Calculated properties

MgZnSi2P4 (C2, #5) by HSE06 hybrid DFT => calculated direct band gap 2.03 eV
Ra2LaTaO6 (I4/m, #87) by r2SCANh => calculated direct band gap 4.91 eV, density 8.65 g/cc, formation energy ΔEcp relative to the most competing phases -46 meV per atom
Cs4EuSi2Te6 (C2, #5) by DFT (PBE) => calculated direct band gap 0.41 eV
Co4Sb2O7 (R3m, #160) by r2SCAN+U => calculated direct band gap 2.28 eV